According to ωB97M-V//r2SCAN+rVV10, the reaction O-H* + Ru(EtCp)2 → O-Ru(EtCp)* + EtCpH (Ru(EtCp)2 = bis(ethylcyclopentadienyl)ruthenium) at a full inhibitor layer of butyl(dimethylamino)dimethylsilane (bound by SiMe2(nBu)(NMe2) + H* → SiC6H15* + C2H7N; 2.1 per nm²), less one molecule per cell, on amorphous SiO₂ surface with an OH density of 4.1 nm⁻² (1.45 nm² cell) (remark: not checked against measurements; an unconfirmed saddle; one patch of a glass that a learned potential made; the slab has a lower form) has a ΔE‡ relative to the separated reactants of 1.10 eV and a ΔE‡ (from the adsorbed state) of 2.34 eV.
At the r2SCAN+rVV10 level, the reaction [C5H7O2]* + WCl5 → Cl* + [C5H7O2]WCl4* at a full inhibitor layer of acetylacetone (enol) (bound by Hacac + OH* → C5H7O2* + H2O; 3.6 per nm²), less one molecule per cell, on amorphous Al₂O₃ surface with an OH density of 7.2 nm⁻² (1.11 nm² cell) (remark: not checked against measurements; a surface atom is drawn up, over an unknown barrier; from a constrained structure, not a true saddle; one patch of a glass that a learned potential made; the slab has a lower form) shows a ΔE‡ relative to the separated reactants of -0.91 eV and a ΔE‡ (from the adsorbed state) of 0.40 eV.
At the rev-vdW-DF2 on r2SCAN+rVV10 geometries level, the reaction Si-O + H2O → Si-OH + H-O of one molecule with one Si-O bond in amorphous phosphosilicate with a 1:8 phosphorus-to-silicon atom ratio (represented by Si₃₂P₄O₇₄) (at one 1.6 Å bond picked as typical, with the attacked Si bonded to 4 O, and the leaving O to 2 Si at an angle of 161° to the bond) (remark: barely checked against measurements; the glass is a bond-switching model; probably about 0.2 eV too low, to judge by coupled cluster on molecules) shows a transition-state energy relative to the gas-phase molecule and pristine glass of 1.34 eV and an E_TS − E(lowest state of the molecule beside the bond) of 1.65 eV.
According to r2SCAN+rVV10, the reaction Ru(dmbd)(CO)3 → Ru(dmbd)(CO)2* + CO* (Ru(dmbd)(CO)3 = tricarbonyl(2,3-dimethylbutadiene)ruthenium) at a full inhibitor layer of acetylacetone (enol) (bound by Hacac → C5H7O2* + ½ H2; 2.5 per nm²) on clean (0001) surface of ruthenium (1.57 nm² cell) (remark: not checked against measurements; the inhibitors move aside, over an unknown barrier; the top may be a constrained point on the way into the layer) has a ΔE‡ relative to the separated reactants of 1.05 eV.
At the rev-vdW-DF2//r2SCAN+rVV10 level, the reaction RuCp2 → C10H9Ru* + H* (by C-H scission; RuCp2 = bis(cyclopentadienyl)ruthenium) at a full inhibitor layer of pyridine (bound by pyridine → C5H4N* + ½ H2; 4.7 per nm²) on clean (111) surface of copper (1.48 nm² cell) (remark: not checked against measurements; from a constrained structure, not a true saddle; the inhibitors move aside, over an unknown barrier) shows a ΔE‡ relative to the separated reactants of 4.21 eV, a ΔE‡ (from the adsorbed state) of 4.73 eV and a shift of the transition-state energy by the inhibitor, inhibited less uninhibited surface, each at its best site of 3.75 eV.
At the r2SCAN+rVV10 level, the reaction O-[C4H12NSi]* + HfCp2Me2 → O-Hf(C5H5)2Me* + [C4H12NSi]Me (HfCp2Me2 = bis(cyclopentadienyl)dimethylhafnium) at a full inhibitor layer of bis(dimethylamino)dimethylsilane (bound by SiMe2(NMe2)2 + H* → SiC4H12N* + C2H7N; 1.7 per nm²), less one molecule per cell, on amorphous HfO₂ surface with an OH density of 6.7 nm⁻² (1.19 nm² cell) (remark: not checked against measurements; an unconfirmed saddle; one patch of a glass that a learned potential made; other bonds change too) shows a ΔE‡ relative to the separated reactants of 1.56 eV and a ΔE‡ (from the adsorbed state) of 2.73 eV.
At the rev-vdW-DF2//r2SCAN+rVV10 level, the reaction Mo(CO)6 → Mo(CO)5* + CO* at a full inhibitor layer of benzenethiol (bound by PhSH → C6H5* + S* + ½ H2; 2.0 per nm²) on clean (110) surface of tungsten (1.48 nm² cell) (remark: not checked against measurements) shows a ΔE‡ relative to the separated reactants of 0.71 eV, a ΔE‡ (from the adsorbed state) of 1.15 eV, a shift of the transition-state energy by the inhibitor, inhibited less uninhibited surface, each at its best site of 5.55 eV and a reaction energy to the adsorbed products, relative to the separated reactants of -1.21 eV.
According to RPBE//r2SCAN+rVV10, the reaction O-H* + Hf(NMe2)4 → O-Hf(NMe2)3* + HNMe2 (Hf(NMe2)4 = tetrakis(dimethylamido)hafnium) on disordered RuO₂ layer on Ru(0001), with 3.8 OH per nm² (a model of ruthenium's native oxide) (1.57 nm² cell) (remark: r2SCAN+rVV10 missed its lab check on barriers; its electronic state is in doubt; one patch of a glass that a learned potential made) has a ΔE‡ relative to the separated reactants of -0.44 eV.
At the r2SCAN+rVV10 level, the reaction [C4H9O3P]H* + MoOCl4 → [C4H9O3P]MoOCl3* + HCl at a full inhibitor layer of butylphosphonic acid (bound by BuPO3H2 → PC4H10O3* + ½ H2; 5.9 per nm²), less one molecule per cell, on bare Mo(110) (1.54 nm² cell) (remark: not checked against measurements; from a constrained structure, not a true saddle; its electronic state is in doubt; the reference layer relaxed to a lower form) shows a ΔE‡ relative to the separated reactants of 0.69 eV.
According to optB88-vdW//r2SCAN+rVV10, the reaction [C4H7O]* + Ru(chd)(CO)3 → [C4H7O]Ru(chd)(CO)2* + CO (Ru(chd)(CO)3 = tricarbonyl(1,3-cyclohexadiene)ruthenium) at a full inhibitor layer of butanal (bound by butanal → C4H7O* + ½ H2; 5.6 per nm²), less one molecule per cell, on bare TiN(100) (1.78 nm² cell) (remark: not checked against measurements) has a ΔE‡ relative to the separated reactants of 1.81 eV, a reaction energy to the adsorbed products, relative to the separated reactants of 0.82 eV and a ΔE, separated reactants → separated products of 0.97 eV.
At the rev-vdW-DF2//r2SCAN+rVV10 level, the reaction [C4H12NSi]* + Ru(EtCp)2 → EtCp* + [C4H12NSi]Ru(EtCp)* (Ru(EtCp)2 = bis(ethylcyclopentadienyl)ruthenium) at a full inhibitor layer of bis(dimethylamino)dimethylsilane (bound by SiMe2(NMe2)2 + H* → SiC4H12N* + C2H7N; 2.3 per nm²) on hydroxylated monoclinic ZrO2(-111), with 4.5 bridging OH per nm² (1.33 nm² cell) (remark: not checked against measurements; from a constrained structure, not a true saddle; the reference layer relaxed to a lower form) shows a ΔE‡ relative to the separated reactants of 5.26 eV and a ΔE‡ (from the adsorbed state) of 5.78 eV.
At the r2SCAN+rVV10 level, the reaction Si-O + H2O → Si-OH + H-O of one molecule with one Si-O bond in vitreous La₂Si₂O₇ (lowest found in a search over such bonds) (remark: barely checked against measurements; a learned potential made the glass; probably about 0.2 eV too low, to judge by coupled cluster on molecules; the search is unsure in glasses with a metal; the attacked bond doesn't fully break) shows a transition-state energy relative to the gas-phase molecule and pristine glass of 0.00 eV.
At the rev-vdW-DF2 on r2SCAN+rVV10 geometries level, the reaction Si-H + H2O → Si-OH + H2 of one molecule with one Si-H bond in Si-rich a-SiN:H with 13 at.% H (Si₅₂N₅₆H₁₆ model) (at one 1.48 Å bond picked as typical, with the attacked Si bonded to 1 H and 3 N, and the leaving H to 1 Si) (remark: barely checked against measurements; the glass is a bond-switching model; probably about 0.2 eV too low, to judge by coupled cluster on molecules) shows a transition-state energy relative to the gas-phase molecule and pristine glass of 1.24 eV and an E_TS − E(lowest state of the molecule beside the bond) of 1.75 eV.
According to rev-vdW-DF2 on r2SCAN+rVV10 geometries, the reaction Si-O + CH3OH → Si-OCH3 + H-O of one molecule with one Si-O bond in Si₂₇C₁₈O₄₅H₅₄ model of organosilicate glass (SiCOH) with a methyl-to-silicon ratio of 2:3 (at one 1.63 Å bond picked for a low transition state and for a low product, with the attacked Si bonded to 4 O, and the leaving O to 2 Si at an angle of 126° to the bond) (remark: barely checked against measurements; the glass is a bond-switching model; probably about 0.2 eV too low, to judge by coupled cluster on molecules) has a transition-state energy relative to the gas-phase molecule and pristine glass of 0.70 eV and an E_TS − E(lowest state of the molecule beside the bond) of 1.18 eV.
According to r2SCAN+rVV10, the reaction [C5H7O2]* + Mo(C6H6)2 → [C5H7O2]Mo(C6H6)* + C6H6 at a full inhibitor layer of acetylacetone (enol) (bound by Hacac + NH2* → C5H7O2* + NH3; 3.4 per nm²), less one molecule per cell, on amorphous Si₃N₄ with 4.3 NH₂ and 4.3 NH per 100 Å² of surface (1.16 nm² cell) (remark: not checked against measurements; a structure isn't fully relaxed; from a constrained structure, not a true saddle; its edge-sharing tetrahedra may be unusually reactive; one patch of a glass that a learned potential made; the slab has a lower form) has a ΔE‡ relative to the separated reactants of 0.58 eV.
According to optB88-vdW//r2SCAN+rVV10, the reaction O-H* + Hf(NMe2)4 → O-Hf(NMe2)3* + HNMe2 (with further changes of bonds; Hf(NMe2)4 = tetrakis(dimethylamido)hafnium) on amorphous Si₂N₂O surface terminated with 1.7 NH₂, 3.4 OH and 3.4 NH groups per nm² (1.18 nm² cell) (remark: r2SCAN+rVV10 missed its lab check on barriers; its edge-sharing tetrahedra may be unusually reactive; one patch of a glass that a learned potential made; the slab has a lower form) has a ΔE‡ relative to the separated reactants of -1.51 eV and a largest barrier from a minimum on the path itself of 0.16 eV.
According to r2SCAN+rVV10, the reaction [C2H5O]* + MoCl5 → Cl* + [C2H5O]MoCl4 at a full inhibitor layer of ethanol (bound by EtOH + OH* → C2H5O* + H2O; 4.1 per nm²), less one molecule per cell, on amorphous TiO₂ surface with an OH density of 4.1 nm⁻² (1.46 nm² cell) (remark: not checked against measurements; from a constrained structure, not a true saddle; one patch of a glass that a learned potential made; the products lie above the transition state) has a ΔE‡ relative to the separated reactants of -1.06 eV.
At the optB88-vdW//r2SCAN+rVV10 level, the reaction Ru(tmm)(CO)3 → Ru(tmm)(CO)2* + CO (Ru(tmm)(CO)3 = tricarbonyl(trimethylenemethane)ruthenium) at a full inhibitor layer of (dimethylamino)trimethylsilane (bound by SiMe3(NMe2) + H* → SiC3H9* + C2H7N; 2.8 per nm²) on Cu2O(100) with 5.6 bridging OH per nm² (a model of copper's native oxide) (1.43 nm² cell) (remark: not checked against measurements; from a constrained structure, not a true saddle) shows a ΔE‡ relative to the separated reactants of 3.43 eV, a ΔE‡ (from the adsorbed state) of 3.88 eV and a shift of the transition-state energy by the inhibitor, inhibited less uninhibited surface, each at its best site of 2.77 eV.
At the optB88-vdW//r2SCAN+rVV10 level, the reaction O-[C3H9Si]* + HfCl4 → O-HfCl3* + [C3H9Si]Cl at a full inhibitor layer of (dimethylamino)trimethylsilane (bound by SiMe3(NMe2) + H* → SiC3H9* + C2H7N; 3.4 per nm²), less one molecule per cell, on amorphous InGaZnO4 with 6.9 OH per nm² (1.16 nm² cell) (remark: not checked against measurements; one patch of a glass that a learned potential made; the slab has a lower form) shows a ΔE‡ relative to the separated reactants of 0.47 eV, a ΔE‡ (from the adsorbed state) of 1.13 eV and a reaction energy to the adsorbed products, relative to the separated reactants of -1.04 eV.
At the rev-vdW-DF2 on r2SCAN+rVV10 geometries level, the reaction Si-C + H2 → Si-H + H-C of one molecule with one Si-C bond in hydrogenated amorphous silicon carbonitride (a-SiCN:H, 39 at.% H, Si₃₆N₂₂C₂₈H₅₄ cell) (lowest found in a search over such bonds) (remark: barely checked against measurements; the glass is a bond-switching model; probably about 0.2 eV too low, to judge by coupled cluster on molecules) shows a transition-state energy relative to the gas-phase molecule and pristine glass of 1.82 eV.
At the rev-vdW-DF2 on r2SCAN+rVV10 geometries level, the reaction Al-N + NH3 → Al-NH2 + H-N of one molecule with one Al-N bond in vitreous AlN (at one 1.86 Å bond picked for a low transition state, with the attacked Al bonded to 4 N, and the leaving N to 4 Al at angles of 86°, 107° and 162° to the bond) (remark: barely checked against measurements; a learned potential made the glass; other bonds change too; probably about 0.2 eV too low, to judge by coupled cluster on molecules; the search is unsure in glasses with a metal; the attacked bond doesn't fully break) shows a transition-state energy relative to the gas-phase molecule and pristine glass of 0.15 eV.
At the HSE06-D3(BJ)//r2SCAN+rVV10 level, the reaction SiH2(g) + Cl* → SiH2Cl* (insertion in a surface bond) at a surface Ge atom next to Si on Si(001)-2x1:Cl (2.36 nm² cell) (remark: not checked against measurements; a higher saddle may lie on the way; a lower path may exist; a structure isn't fully relaxed) shows a ΔE_TS with reactants at infinite separation as reference of -0.86 eV.
According to r2SCAN+rVV10, the reaction Si-Si + NH3 → Si-NH2 + H-Si of one molecule with one Si-Si bond in hydrogenated a-Si containing 10 atomic percent hydrogen (represented by H₁₂Si₁₀₈) (lowest found in a search over such bonds) (remark: barely checked against measurements; a learned potential made the glass; some cells of the glass have a lower form; probably about 0.2 eV too low, to judge by coupled cluster on molecules; the energy may include a settling of the glass) has a transition-state energy relative to the gas-phase molecule and pristine glass of 0.27 eV.
According to optB88-vdW//r2SCAN+rVV10, the reaction [C2H5O]* + Ru(tmm)(CO)3 → [C2H5O]Ru(tmm)(CO)2* + CO (Ru(tmm)(CO)3 = tricarbonyl(trimethylenemethane)ruthenium) at a full inhibitor layer of ethanol (bound by EtOH + OH* → C2H5O* + H2O; 4.7 per nm²) on amorphous Ta₂O₅ surface with an OH density of 4.7 nm⁻² (1.27 nm² cell) (remark: not checked against measurements; from a constrained structure, not a true saddle; one patch of a glass that a learned potential made; the slab has a lower form; the true top may be higher) has a ΔE‡ relative to the separated reactants of 1.44 eV and a ΔE‡ (from the adsorbed state) of 2.11 eV.